monoclinic HfO2 (P2_1/c), Sn–Sr complex (Sn_Hf–Sr_Hf), charge -1, spin 1/2, about C1 symmetry, nucleus: O with 1 O at 2.12 Å and 3 Hf at 2.14 to 2.19 Å, with the most spin by HSE06 (remark: this charge is never the stable one) => principal ¹⁷O hyperfine value (smallest in size) 12.9 MHz, principal ¹⁷O hyperfine value (middle in size) 13.7 MHz, principal ¹⁷O hyperfine value (largest in size) -245 MHz, core-polarization part of the isotropic ¹⁷O hyperfine coupling 73.7 MHz
H/Si(110) at a coverage of one H on every top-layer Si atom, etch step (*Si)Si(OH)3 + HF(g) → *SiH + SiF(OH)3(g) (HF breaking the last Si-Si back bond; once the site has reacted with 2 H2O), lateral cell size: 1.25 nm² by r²SCAN+rVV10 => Si-F distance at the transition state (a bond that the reaction forms) 2.31 Å, Si-H distance at the transition state (a bond that the reaction forms) 2.09 Å, F-H distance at the transition state (a bond that the reaction breaks) 1.02 Å, Si-Si distance at the transition state (a bond that the reaction breaks) 3.28 Å
antipolar orthorhombic (Pbca) HfO2 with La on 6.25% of the cation sites and compensating vacancies on 1.56% of the O sites, clamped to the polar phase's (111) plane at 0% biaxial strain, in its own lowest orientation, one quasi-random Hf30La2O63 cell by r²SCAN+rVV10 => volume per cation site 33.55 Å³, mean in-plane stress (positive if tensile) 0.0 GPa
an O vacancy near the interface of amorphous Al2O3 on ZnO(11-20), 3.8 Å into the ZnO from interface 1, total charge +2, reaction: H in the O vacancy + H on a nearby anion → the vacancy + H2 by HSE06 + transition-state theory with a kT/h prefactor (remark: one path at one site in one model; not checked against measurements) => log10 of the zero-point-corrected forward rate per second (at 125 °C) -13.7, log10 of the zero-point-corrected forward rate per second (at 400 °C) -2.6, log10 of the zero-point-corrected reverse rate per second (at 125 °C) 6.4, log10 of the zero-point-corrected reverse rate per second (at 400 °C) 9.3
alpha-cristobalite SiO2 (101) surface carrying 4.9 × 10¹⁴ single silanols/cm², band of the symmetric N-C stretch of CH3 bonded to N (3 modes per cell) at the reacting site before the step O-Mo(NMe2)3* → O-MoH(NMe2)2* + MeN=CH2 (earlier: Mo(NMe2)4 binds at O-H and loses NMe2 as HNMe2), slab model with a cell area of 1.6 nm² by r²SCAN+rVV10 => mean length of the stretching bonds 1.461 Å, Cartesian force constant between the bond's two atoms (along the bond) 17.9 eV/Å², share of the named motion in the band 62 %
ZrHfO4 (Pc), Al–F complex (Al_Hf–F_O), spin-1/2 center of approximate C1 symmetry in the -1 charge state, on the O site bonded to 2 Hf and 1 Zr (mean bond length 2.11 Å), polar o-phase, Hf and Zr ordered on alternate (001) planes by PBEsol on HSE06 geometries => net spin on all the Al atoms 0.00 electrons, net spin on all the F atoms 0.01 electrons, net spin on all the Hf atoms 0.15 electrons, net spin on all the O atoms 0.31 electrons, net spin on all the Zr atoms 0.54 electrons
wurtzite AlN (P6_3mc), Re substituting for Al, total magnetization (μB): 1 for q = +3, 2 for q = +2 by r²SCAN => mass-weighted displacement ΔQ between the charge states (+3/+2) 1.05 amu^½ Å, largest displacement of an atom between the charge states (+3/+2) 0.07 Å
hexagonal GaN, B–In complex (B_Ga–In_Ga), charge +1, spin 1/2, about C1 symmetry, nucleus: Ga with 4 N at 1.91 to 1.93 Å, 1.93 Å from the atom with the most spin by DD-PBE0 on HSE06 geometries => quadrupole coupling eQVzz/h of ⁶⁹Ga 12.0 MHz, net spin on the atom (in its Voronoi cell) -0.004 electrons
dissociation of adsorbed IrF6 into adsorbed IrF5 and F on CO-precovered Ir(211) (7.3 CO per nm²), periodic surface cell of 1.09 square nanometres by rev-vdW-DF2 (remark: this method missed its lab check on clean surfaces' barriers; the layer has a lower arrangement that the search missed; the barrier may be too high, as the path starts above the reactants' lowest state; the layer rearranges into a higher form than its reference, and a lower one may exist; it binds differently on the clean surface) => energy of the transition state less that on the clean surface, both relative to the gas 1.04 eV
Ru (P63/mmc), F-F pair (F off-centre on a vacant Ru site), 96-site supercell, 2.22 Å apart, on lattice sites 2.65 Å apart, sharing no host neighbours, each F beside 2 Ru by r²SCAN => displacement of F off the lattice site (the higher of its 2 distinct values) 0.79 Å
water-solvated [ReO3(C4H5O6)(H2O)] complex, distorted octahedral, singlet, ligand bound by 1 alcohol O and 1 carboxyl O, protonated at alcohol O and carboxyl O ×2; ligand, in any protonation state: L-tartrate by ωB97M-V/SMD//B3LYP-D4 with no outer waters => Wiberg bond order from Re to the ligand's alcohol O 0.53, Wiberg bond order from Re to the ligand's carboxyl O 0.20, lowest Wiberg bond order from Re to oxo 1.49, highest Wiberg bond order from Re to oxo 1.57, Wiberg bond order from Re to water 0.21
adsorbate-free Pd(111), N atom (bonded to 2 H and C) of intact adsorbed aniline, surface coverage 0.95 nm⁻² by r²SCAN ΔSCF on r²SCAN+rVV10 geometries (remark: not checked against measurements) => core-level N 1s binding-energy shift (relative to N bonded to 2 H and C in gaseous aniline, after adding the adsorbate-free surface's work function) -0.89 eV, initial-state part of the N 1s shift (relative to N bonded to 2 H and C in gaseous aniline, after adding the adsorbate-free surface's work function) 1.92 eV, final-state (screening) part of the N 1s shift (relative to N bonded to 2 H and C in gaseous aniline, after adding the adsorbate-free surface's work function) -2.81 eV
Ti diffusion along the Σ3 (110) twist grain boundary in bcc Mo by RPBE (remark: the same calculation in r2SCAN missed its lab check) => activation energy including any defect formation (along [1-12]) 3.61 eV, activation energy including any defect formation (along [1-1-1]) 3.36 eV, activation energy in the easiest direction minus the bulk's -0.73 eV, activation energy in the easiest direction minus the bulk's, plus the segregation energy -0.58 eV
additional nickel atom in the amorphous Zn2SiO4 matrix, charge q = 0, average of all cells by DD-PBE0 on r²SCAN geometries (remark: not checked against measurements; a learned potential made the glass; an electronic state is unsure; charge or spin leaves the guest in some cells) => barrier to migrate 10 Å from its lowest site 1.97 eV
adsorbate-free Ta(110), band of the C-C stretch of CH bonded to two C and Ru (the lower in wavenumber of 2 such; one mode per cell) at the reacting site after the step RuCp2 → Ru(C5H5)* + C5H5*, slab model with a cell area of 1.2 nm² by r²SCAN+rVV10 (remark: such values missed their lab check in r2SCAN+rVV10; the product may have lower forms) => harmonic wavenumber 1131 cm-1, harmonic wavenumber with D in place of H 1074 cm-1
Ga2O3 in the amorphous phase, Ga atom (bonded to 4 O; 4.00 Å from the defect) at interstitial H (charge +1; as a hydroxyl; nearest metals Ga at 2.3 Å, Ga at 2.3 Å, Ga at 2.5 Å, Ga at 2.5 Å and Ga at 3.1 Å) by r²SCAN (remark: not checked against measurements; a learned potential made the glass; without the cell's charged background, about 0.2 eV higher per unit of positive charge; with the core hole its sign may differ) => initial-state Ga 1s binding-energy shift (relative to its element's mean in the defect-free film) 0.03 eV, initial-state Ga 1s binding-energy shift (relative to the same atom without the defect) 0.05 eV